Calculated properties

1. Cu2GaInO4 (P-3m1, #164), temperature: 600 K: DFT (r2SCAN) median group velocity of heat-carrying phonons along the direction of highest thermal conductivity 3.4 km s⁻¹, median lifetime of heat-carrying phonons along the direction of highest thermal conductivity 9.5 ps
2. CrGaSe3 (Cmc21, #36), temperature: 600 K: r²SCAN+rVV10 median group velocity of heat-carrying phonons along the direction of highest thermal conductivity 1.8 km s⁻¹, median lifetime of heat-carrying phonons along the direction of highest thermal conductivity 13 ps
3. SbSe3Si (R-3, #148), temperature: 300 K: r²SCAN+rVV10 median group velocity of heat-carrying phonons along the direction of highest thermal conductivity 1.6 km s⁻¹, median lifetime of heat-carrying phonons along the direction of highest thermal conductivity 12 ps
4. Sb2S3 (diantimony trisulfide) (P21/c, #14), temperature: 300 K: r²SCAN+rVV10 v_median of heat carriers along the axis of smallest κ 1.0 km s⁻¹, median phonon scattering time for heat-carrying modes in the direction of poorest heat conduction 18 ps
5. Sc2SiO5 (scandium monosilicate) (I41/amd, #141), temperature: 300 K: DFT (r2SCAN) median group velocity of heat-carrying phonons along the direction of highest thermal conductivity 3.5 km s⁻¹, median lifetime of heat-carrying phonons along the direction of highest thermal conductivity 3.9 ps
6. InTe (indium(II) telluride) (R3m, #160), temperature: 600 K: r²SCAN+rVV10 v_median of heat carriers along the axis of smallest κ 0.80 km s⁻¹, median phonon scattering time for heat-carrying modes in the direction of poorest heat conduction 35 ps
7. RbCrV2O7 (P2/c), at 300 K: r²SCAN+U v_median of heat carriers along the axis of smallest κ 1.4 km s⁻¹, median phonon scattering time for heat-carrying modes in the direction of poorest heat conduction 16 ps
8. AgB2Ba2O6 (C2/m, #12), temperature: 300 K: DFT (r2SCAN) median group velocity of heat-carrying phonons along the direction of highest thermal conductivity 1.9 km s⁻¹, median lifetime of heat-carrying phonons along the direction of highest thermal conductivity 5.2 ps
9. CrPS3Se (C2/m, #12), temperature: 600 K: r²SCAN+rVV10 median group velocity of heat-carrying phonons along the direction of highest thermal conductivity 2.6 km s⁻¹, median lifetime of heat-carrying phonons along the direction of highest thermal conductivity 12 ps
10. BaGa2Te4 (Cccm), at 600 K: r²SCAN+rVV10 median group velocity of heat-carrying phonons along the direction of highest thermal conductivity 1.2 km s⁻¹, median lifetime of heat-carrying phonons along the direction of highest thermal conductivity 7.7 ps
11. SrCu2O3 (Cmmm), at 600 K: DFT (r2SCAN) v_median of heat carriers along the axis of smallest κ 1.9 km s⁻¹, median phonon scattering time for heat-carrying modes in the direction of poorest heat conduction 3.0 ps
12. Ag2SiSnTe4 (Fmm2, #42), temperature: 300 K: r²SCAN+rVV10 v_median of heat carriers along the axis of smallest κ 0.99 km s⁻¹, median phonon scattering time for heat-carrying modes in the direction of poorest heat conduction 8.8 ps
13. GeKNdS4 (P21, #4), temperature: 300 K: r²SCAN+rVV10 median group velocity of heat-carrying phonons along the direction of highest thermal conductivity 1.7 km s⁻¹, median lifetime of heat-carrying phonons along the direction of highest thermal conductivity 7.2 ps
14. Bi2TeO6 (P21/c), at 600 K: DFT (r2SCAN) median group velocity of heat-carrying phonons along the direction of highest thermal conductivity 1.7 km s⁻¹, median lifetime of heat-carrying phonons along the direction of highest thermal conductivity 5.9 ps
15. BaGaGeNSr (P21/m, #11), temperature: 300 K: r²SCAN+rVV10 v_median of heat carriers along the axis of smallest κ 1.4 km s⁻¹, median phonon scattering time for heat-carrying modes in the direction of poorest heat conduction 18 ps
16. CrS3Sm (Pnma, #62), temperature: 600 K: DFT (r2SCAN) v_median of heat carriers along the axis of smallest κ 1.9 km s⁻¹, median phonon scattering time for heat-carrying modes in the direction of poorest heat conduction 6.3 ps